Simulation summary

When 1,2-ethanedithiol adsorbed on methylated amorphous SiO₂ with 2.8 × 10¹⁴ Si-CH₃/cm² and 1.4 × 10¹⁴ OH/cm² (SiOCH model) (10 Pa gas pressure, 1.45 nm² cell) is calculated with transition-state theory on ωB97M-V//r2SCAN+rVV10 (remark: not checked against measurements; one patch of a glass that a learned potential made; the slab may have a lower form), the log10 θeq of the intact molecule at 250 °C, neglecting reactions is -5.2. When tricarbonyl(1,3-cyclohexadiene)ruthenium adsorbed on a full inhibitor layer of acetylacetone (enol) (bound by Hacac → C5H7O2* + ½ H2; 2.5 per nm²), less one molecule per cell, on clean (0001) surface of ruthenium (10 Pa gas pressure, 1.57 nm² cell) is calculated with transition-state theory on rev-vdW-DF2//r2SCAN+rVV10 (remark: not checked against measurements; with estimated vibrations), the log10 θeq of the intact molecule at 250 °C, neglecting reactions is 0.0. When tricarbonyl(trimethylenemethane)ruthenium adsorbed on a full inhibitor layer of benzenethiol (bound by PhSH + NH2* → C6H5S* + NH3; 3.4 per nm²), less one molecule per cell, on amorphous Si₃N₄ film surface with NH₂ and NH site densities of 4.3 and 4.3 nm⁻², respectively (10 Pa gas pressure, 1.16 nm² cell) is calculated with transition-state theory on rev-vdW-DF2//r2SCAN+rVV10 (remark: not checked against measurements; one patch of a glass that a learned potential made; the slab has a lower form; with estimated vibrations), the log10 θeq of the intact molecule at 250 °C, neglecting reactions is -10.1. When pentakis(dimethylamido)tantalum adsorbed on a full inhibitor layer of bis(dimethylamino)dimethylsilane (bound by SiMe2(NMe2)2 → SiC4H12N* + C2H6N*; 1.3 per nm²), less one molecule per cell, on clean (110) surface of tungsten (10 Pa gas pressure, 1.48 nm² cell) is calculated with transition-state theory on rev-vdW-DF2//r2SCAN+rVV10 (remark: not checked against measurements; its electronic state is in doubt; with estimated vibrations), the log10 θeq of the intact molecule at 250 °C, neglecting reactions is -6.6. We ran transition-state theory on optB88-vdW//r2SCAN+rVV10 on tetrakis(dimethylamido)hafnium adsorbed on a full inhibitor layer of (dimethylamino)trimethylsilane (bound by SiMe3(NMe2) → SiC4H12N* + CH3*; 0.9 per nm²) on bare a-Al₂O₃ (10 Pa gas pressure, 1.11 nm² cell) (remark: not checked against measurements; one patch of a glass that a learned potential made; with estimated vibrations) and found that its log10 θeq of the intact molecule at 250 °C, neglecting reactions is -2.5. We ran transition-state theory on rev-vdW-DF2//r2SCAN+rVV10 on (dimethylamino)trimethylsilane adsorbed on bare Cu(110) (1.08 nm² cell, gas at 10 Pa) (remark: this method missed its lab check on desorption) and found that its log10 θeq of the intact molecule at 250 °C, neglecting reactions is -5.6. When bis(ethylcyclopentadienyl)ruthenium adsorbed on a full inhibitor layer of acetylacetone (enol) (bound by Hacac → C5H7O2* + ½ H2; 3.3 per nm²) on clean (110) surface of molybdenum (10 Pa gas pressure, 1.54 nm² cell) is calculated with transition-state theory on optB88-vdW//r2SCAN+rVV10 (remark: not checked against measurements; with estimated vibrations), the log10 θeq of the intact molecule at 250 °C, neglecting reactions is -7.4. When tricarbonyl(2,3-dimethylbutadiene)ruthenium adsorbed on a full inhibitor layer of 3-hexyne (bound by hexyne → C6H9* + ½ H2; 2.8 per nm²), less one molecule per cell, on TiN(100) (clean surface) (10 Pa gas pressure, 1.78 nm² cell) is calculated with transition-state theory on optB88-vdW//r2SCAN+rVV10 (remark: not checked against measurements; its electronic state is in doubt; the adsorbed precursor has a lower state, perhaps behind a barrier; with estimated vibrations), the log10 θeq of the intact molecule at 250 °C, neglecting reactions is -5.9. We ran transition-state theory on rev-vdW-DF2//r2SCAN+rVV10 on bis(ethylcyclopentadienyl)ruthenium adsorbed on chlorinated monoclinic HfO2(-111), with 2.3 terminal Cl and 6.9 bridging Cl per nm² (1.31 nm² cell, gas at 10 Pa) (remark: not checked against measurements; includes the strain of a crowded layer) and found that its log10 θeq of the intact molecule at 250 °C, neglecting reactions is -8.3. When HfI4 adsorbed on amorphous WO₃ surface bearing 4.1 OH groups per square nanometer, a model of the native oxide on W metal (10 Pa gas pressure, 1.46 nm² cell) is calculated with transition-state theory on HSE06-D3(BJ)//r2SCAN+rVV10 (remark: not checked against measurements; one patch of a glass that a learned potential made), the log10 θeq of the intact molecule at 250 °C, neglecting reactions is 0.0.